{"formula": "TmFe4Si2", "sg": "P42/mnm", "xc": "DFT (PBEsol)", "magnetic moment [μB per atom]": 0.74}
{"formula": "orthorhombic La-Au-Cu-Pt compound LaAuCuPt", "sg": "#36", "xc": "PET-MAD-S 1.6 (machine-learned potential)", "shear modulus (Hill average) [GPa]": 24.75, "Young's modulus (Hill average) [GPa]": 68.22, "highest zone-centre vibration of the computed cell [cm⁻¹]": 186.7, "energy of mixing from LaAuCu2 and LaAuPt2 in the Cmcm structure [meV/atom]": -75.77, "Poisson's ratio (Hill average)": 0.378, "longitudinal speed of sound in a polycrystal [km/s]": 3.208}
{"formula": "VPt3S2Se6", "case": "Bi_S center (next to 3 Pt) in a sheet, 1 of 6 replaced", "xc": "r2SCAN meta-GGA", "lattice constant a [Å]": 3.619, "lattice constant b [Å]": 12.34, "height between the outermost atoms [Å]": 3.180, "mean distance from the doped site to its 3 nearest neighbours [Å]": 2.720, "change in area per atom [%]": 0.888}
{"formula": "rhombohedral Mo3S3I", "sg": "#148", "case": "Te_I center, 1 of 4 replaced", "xc": "PET-MAD-S 1.6 (machine-learned potential)", "substitution energy [eV]": 0.57}